PET-MAD-S 1.6 (machine-learned potential) gives ordered Mg0.5Cd0.5Se (space group R3m) an E_form of -1.12 eV atom⁻¹.
PET-OMat-S (machine-learned potential) gives Bi3GaSc2 (space group P-6m2) an E_form of -0.28 eV atom⁻¹.
GGA-PBE gives Ni4Ta4Si7 (space group I4/mmm) an E_form of -0.56 eV atom⁻¹.
MACE-MPA-0+D3(BJ) (machine-learned potential) gives a sheet of BiSb3Te6 an E_form of -0.07 eV atom⁻¹.
SevenNet-0 (machine-learned potential) gives ordered Zr0.75Ti0.25O2 (space group Pmm2) an E_form of -3.22 eV atom⁻¹.
PET-OMAD-S (machine-learned potential) predicts that pyrite-type silicon diphosphide has an E_form of -0.20 eV atom⁻¹.
LDA gives Mo2TaS3Se3 (space group P3m1) (remark: doubtful: it includes the strain energy of another functional's geometry) an E_form of -0.93 eV atom⁻¹.
PBE+U gives GaRu2Gd2 (space group Cmce) an E_form of -0.39 eV atom⁻¹.
GGA-PBE predicts that Mn8LaTbC2 (space group Amm2) has an E_form of 0.02 eV atom⁻¹.
GGA-PBE gives Al2CoIr (space group P4/mmm) an E_form of -0.75 eV atom⁻¹.
MACE-MPA-0+D3(BJ) (machine-learned potential) predicts that BiSb3SeTe5 (space group Cm) has an E_form of -0.13 eV atom⁻¹.
PET-OMAD-S (machine-learned potential) predicts that NbSi3C2Ge2 (space group Cmm2) has an E_form of 0.25 eV atom⁻¹.